With r2SCAN-D4//ωB97X-D3(BJ), we obtain for the gas-phase dissociative ionization e⁻ + IrCp(C2H4)2 → IrCp(C2H4) + C2H4⁺ + 2 e⁻ (remark: not checked against measurements) a thermochemical threshold energy at 0 K of 12.38 eV. With PBE0-D3(BJ)//ωB97X-D3(BJ), we obtain for the gas-phase dissociative electron attachment e⁻ + TiMe4 → TiMe3⁻ + CH3 (remark: not checked against measurements; a ground state's spin is unsure) a thermochemical threshold energy at 0 K of 2.13 eV. Calculations on the gas-phase ion-pair formation e⁻ + B(allyl)Me2 → BMe2⁺ + allyl⁻ + e⁻ with PBE0-D3(BJ)//ωB97X-D3(BJ) (remark: not checked against measurements) yield a thermochemical threshold energy at 0 K of 9.23 eV. Calculations on the gas-phase dissociative electron attachment e⁻ + NbF2Cl2 → NbFCl2 + F⁻ with ωB97M-V//ωB97X-D3(BJ) (remark: not checked against measurements) yield a thermochemical threshold energy at 0 K of 2.20 eV.